Calculated properties

dissociative electron capture by gaseous InBr2I to give InBrI + Br⁻
functional: PBE0-D3(BJ)//ωB97X-D3(BJ)
remark: not checked against measurements
thermochemical threshold at 0 K: -0.17 eV

the gas-phase dissociative ionization e⁻ + RhBr(CO) → Rh(CO)⁺ + Br + 2 e⁻
functional: B2GP-PLYP-D3(BJ)//ωB97X-D3(BJ)
remark: not checked against measurements
thermochemical threshold at 0 K: 10.63 eV

the gas-phase dissociative electron attachment e⁻ + NiCp(OH) → Ni(OH)⁻ + Cp
functional: PBE0-D3(BJ)//ωB97X-D3(BJ)
remark: not checked against measurements; a ground state's spin is unsure
thermochemical threshold at 0 K: 2.39 eV

gas-phase dissociative ionization e⁻ + BH2Ph → BHPh⁺ + H + 2 e⁻
functional: r2SCAN-D4//ωB97X-D3(BJ)
remark: not checked against measurements
thermochemical threshold at 0 K: 10.87 eV

the gas-phase dissociative electron attachment e⁻ + SeS → Se + S⁻
functional: CCSD(T)//ωB97X-D3(BJ)
remark: not checked against measurements
thermochemical threshold at 0 K: 1.65 eV

dissociative electron capture by gaseous SF4Cl to give SF3Cl + F⁻
functional: CCSD(T)//ωB97X-D3(BJ)
remark: not checked against measurements
thermochemical threshold at 0 K: -1.53 eV

dissociative electron capture by gaseous HCOCl to give HCO + Cl⁻
functional: B2GP-PLYP-D3(BJ)//ωB97X-D3(BJ)
remark: not checked against measurements
thermochemical threshold at 0 K: -0.08 eV

dissociative electron capture by gaseous CCl2I2 to give CClI2 + Cl⁻
functional: r2SCAN-D4//ωB97X-D3(BJ)
remark: not checked against measurements
thermochemical threshold at 0 K: -0.93 eV

gas-phase dissociative ionization e⁻ + Zr(MeCp)2Me(OMe) → Zr(MeCp)2(OMe) + CH3⁺ + 2 e⁻
functional: PBE0-D3(BJ)//ωB97X-D3(BJ)
remark: not checked against measurements
thermochemical threshold at 0 K: 12.40 eV

gas-phase dissociative electron attachment e⁻ + GaCl2(OMe) → GaCl(OMe) + Cl⁻
functional: B2GP-PLYP-D3(BJ)//ωB97X-D3(BJ)
remark: not checked against measurements
thermochemical threshold at 0 K: 0.68 eV

the gas-phase ion-pair formation e⁻ + CuCl(PMe3) → CuCl⁻ + PMe3⁺ + e⁻
functional: r2SCAN-D4//ωB97X-D3(BJ)
remark: not checked against measurements
thermochemical threshold at 0 K: 8.56 eV

dissociative (e,2e) reaction of gas-phase Ga(O2CH)3 leading to neutral Ga(O2CH)2 and structurally rearranged O2CH⁺
functional: r2SCAN-D4//ωB97X-D3(BJ)
remark: not checked against measurements
thermochemical threshold at 0 K: 12.09 eV

the gas-phase dissociative electron attachment e⁻ + SeEtF → SeF⁻ + C2H5
functional: B2GP-PLYP-D3(BJ)//ωB97X-D3(BJ)
remark: not checked against measurements
thermochemical threshold at 0 K: 0.44 eV

electron attachment to an isolated Ge(SH)2 molecule with dissociation into neutral Ge(SH) and the SH⁻ anion
functional: CCSD(T)//ωB97X-D3(BJ)
remark: not checked against measurements
thermochemical threshold at 0 K: 0.99 eV

gas-phase dissociative ionization e⁻ + BH2(NEt2) → BH(NEt2) + H⁺ + 2 e⁻
functional: CCSD(T)//ωB97X-D3(BJ)
remark: not checked against measurements
thermochemical threshold at 0 K: 18.12 eV

e + RuOBr2 → O + RuBr2+ + 2e (dissociative ionization, gas phase)
functional: ωB97M-V//ωB97X-D3(BJ)
remark: not checked against measurements; a ground state's spin is unsure
thermochemical threshold at 0 K: 13.50 eV

reaction MoFCl(g) + e⁻ → MoCl⁻(g) + F(g)
functional: ωB97M-V//ωB97X-D3(BJ)
remark: not checked against measurements; a ground state's spin is unsure
thermochemical threshold at 0 K: 3.98 eV

gas-phase dissociative ionization e⁻ + B(OMe) → B⁺ + OCH3 + 2 e⁻
functional: CCSD(T)//ωB97X-D3(BJ)
remark: not checked against measurements
thermochemical threshold at 0 K: 14.44 eV

dissociative electron capture by gaseous SiCl2BrI to give SiCl2Br + I⁻
functional: B2GP-PLYP-D3(BJ)//ωB97X-D3(BJ)
remark: not checked against measurements
thermochemical threshold at 0 K: 0.12 eV

gas-phase dissociative ionization e⁻ + Pt(MeCp)Me2 → Pt(MeCp)Me⁺ + CH3 + 2 e⁻
functional: ωB97M-V//ωB97X-D3(BJ)
remark: not checked against measurements
thermochemical threshold at 0 K: 9.41 eV

gas-phase dissociative ionization e⁻ + ZrCp(NMe2)3 → Zr(NMe2)3 + Cp⁺ + 2 e⁻
functional: PBE0-D3(BJ)//ωB97X-D3(BJ)
remark: not checked against measurements
thermochemical threshold at 0 K: 12.25 eV

gas-phase dissociative electron attachment e⁻ + CrO2HEt → CrO2H + C2H5⁻
functional: B2GP-PLYP-D3(BJ)//ωB97X-D3(BJ)
remark: not checked against measurements; the double hybrid and the other functionals disagree; spin-contaminated
thermochemical threshold at 0 K: 5.21 eV

dissociative electron capture by gaseous YOF to give YF + O⁻
functional: B2GP-PLYP-D3(BJ)//ωB97X-D3(BJ)
remark: not checked against measurements
thermochemical threshold at 0 K: 4.77 eV

dissociative (e,2e) ionization of gas-phase Pt(O2CH) to Pt⁺ and neutral O2CH
functional: ωB97M-V//ωB97X-D3(BJ)
remark: not checked against measurements; includes a large, rough spin-orbit shift
thermochemical threshold at 0 K: 11.79 eV